When Cs₃Ca₂Br₂Cl₅ (I4/mmm, #139) is calculated with HSE, the theoretical Eg (direct) is 6.23 eV.